| crystal | system | method | remark | ¹⁷O C_Q [MHz] | electric field gradient asymmetry parameter |
|---|---|---|---|---|---|
| amorphous InGaZnO<sub>4</sub> generated with a cooling rate of 270 K/ps | O atom (bonded to 2 In and 1 Zn; 3.32 Å from the defect) at interstitial H (charge +1; as a hydroxyl; nearest metals Zn at 2.3 Å, In at 2.5 Å, Zn at 2.8 Å, In at 2.9 Å and Zn at 3.1 Å) | DFT (r2SCAN) | such values missed their lab check; a learned potential made the glass | 5.05 | 0.05 |